Compound & Space group & Theory & Remark & Formation energy [eV per atom] & experiment \\
\hline
Al3 As5 B1 Ga1 & Imm2 & DFT-HSE06 & doubtful: it includes the strain energy of another functional's geometry & -0.37 & - \\
hexagonal Ga$_{2}$S$_{3}$ & - & r²SCAN+D4 & - & -0.89 & Ga2S3 (Cc): formation enthalpy = -122.8 kcal/mol (298 K) \\
Hf3 Ni2 Ta1 & Fmm2 & DFT-PBEsol & - & -0.31 & - \\
In1 Pb1 Pd1 & Ima2 & DFT-r2SCAN & - & -0.33 & - \\
Cr5 V4 & I4/mmm & DFT (LDA) & doubtful: it includes the strain energy of another functional's geometry & -0.06 & - \\
B2 C2 Sr1 & P4/mbm & r²SCAN+D3(BJ)-ATM+SOC & doubtful: it includes the strain energy of another functional's geometry & -0.41 & - \\
Mg4 O5 Sr1 & C2/m & MACE-MPA-0 (machine-learned potential) & - & -2.71 & - \\
Ge4 O3 Se5 & P1 & vdW-DF-cx & doubtful: it includes the strain energy of another functional's geometry & -0.59 & - \\